Crystal & Space group & System & Functional & Remark & Result \\
\hline
Cu$_{2}$MgSiTeSe$_{3}$ & Cm & - & DFT (r2SCAN) & - & average on-site IFC (Cu) 61 N/m; average on-site IFC (Mg) 82 N/m; average on-site IFC (Si) 209 N/m; average on-site IFC (Te) 139 N/m; average on-site IFC (Se) 137 N/m \\
InP (indium phosphide) & - & conduction-band electrons & r2SCAN + spin-orbit coupling & - & thermoelectric power (TEP) at 300 K with doping of 1e+18 per cubic centimetre -183 μV K⁻¹; thermoelectric power (TEP) at 300 K with doping of 1e+19 per cubic centimetre -58 μV K⁻¹ \\
BaPdF$_{4}$ & I4/mcm & hole-type charge carriers & r2SCAN + spin-orbit coupling & The undoped crystal's own electrons and holes change the coefficient by 10 μV/K or more up to 10¹⁸ per cm³ at 900 K, and the second set's often at heavier doping and lower temperature too. Those values hang on the gap, and on giving electrons and holes the same relaxation time. r2SCAN usually makes a gap too narrow. HSE06 gives these bands a gap of 3.75 eV; The holes are so heavy that they may hop rather than move in bands, which the calculation assumes & thermoelectric power (TEP) at 600 K with doping of 1e+18 per cubic centimetre 842 μV K⁻¹; thermoelectric power (TEP) at 600 K with doping of 1e+19 per cubic centimetre 643 μV K⁻¹; thermoelectric power (TEP) at 600 K with doping of 1e+20 per cubic centimetre 445 μV K⁻¹; thermoelectric power (TEP) at 600 K with doping of 1e+21 per cubic centimetre 243 μV K⁻¹ \\
CaGeF & R-3m & - & DFT (r2SCAN) & - & specific heat capacity at constant volume c$_{V}$ (T = 298 K) 0.523 J/g·K \\
NaBa$_{3}$TaS$_{6}$ & R$\bar{3}$c & - & r2SCAN+rVV10 & - & Na c-axis RMS displacement at 298 K 0.108 Å; u$_{rms}$ of Na perpendicular to c at 298 K 0.146 Å; Ba c-axis RMS displacement at 298 K 0.105 Å; u$_{rms}$ of Ba perpendicular to c at 298 K 0.099 Å; Ta c-axis RMS displacement at 298 K 0.092 Å; u$_{rms}$ of Ta perpendicular to c at 298 K 0.088 Å \\
BaPdF$_{5}$ & C2/c & - & hybrid DFT (HSE06) & - & ε$_{∞}$ 3.36; refractive index (RI) 1.83; double refraction 0.535; reflectance in the transparent region below the gap 0.087; electronic dipole polarizability 10.8 Å³ per formula unit \\
Li$_{6}$WN$_{4}$ (lithium nitridotungstate) & P4$_{2}$/nmc & - & DFT (r2SCAN) & - & atomisation energy per atom including spin-orbit effects 4.20 eV/atom \\
Ba2HOAt & C2/m & - & r2SCAN+rVV10 & - & specific heat capacity at constant volume c$_{V}$ (T = 298 K) 0.206 J/g·K \\
alpha-quartz SiO2 & P3221 & holes & r2SCAN + spin-orbit coupling & - & thermoelectric power (TEP) at 600 K with doping of 1e+18 per cubic centimetre 858 μV K⁻¹; thermoelectric power (TEP) at 600 K with doping of 1e+19 per cubic centimetre 659 μV K⁻¹; thermoelectric power (TEP) at 600 K with doping of 1e+20 per cubic centimetre 461 μV K⁻¹; thermoelectric power (TEP) at 600 K with doping of 1e+21 per cubic centimetre 262 μV K⁻¹ \\
AgScSeS & R3m & - & DFT (r2SCAN) & - & centre of the most intense infrared absorption band 237 1/cm; intensity of the strongest IR band 1193 km/mol; total infrared absorption intensity 1859 km/mol; highest polar longitudinal optical phonon frequency 370 1/cm \\
Bi$_{2}$MgHfO$_{6}$ & P2$_{1}$/c & - & DFT (r2SCAN) & - & square root of the a-axis mean-square displacement of Hf at 298 K 0.069 Å; RMS atomic displacement (Hf, b axis, 298 K) 0.070 Å; Hf c-axis RMS displacement at 298 K 0.065 Å; square root of the a-axis mean-square displacement of O at 298 K 0.088 Å; RMS atomic displacement (O, b axis, 298 K) 0.092 Å; O c-axis RMS displacement at 298 K 0.093 Å \\
C11H9CuIN3O & P-1 & holes & HSE06 + spin-orbit coupling & The holes are so heavy that they may hop rather than move in bands, which the calculation assumes & thermoelectric power (TEP) at 600 K with doping of 1e+18 per cubic centimetre 746 μV K⁻¹; thermoelectric power (TEP) at 600 K with doping of 1e+19 per cubic centimetre 548 μV K⁻¹; thermoelectric power (TEP) at 600 K with doping of 1e+20 per cubic centimetre 348 μV K⁻¹; thermoelectric power (TEP) at 600 K with doping of 1e+21 per cubic centimetre 141 μV K⁻¹ \\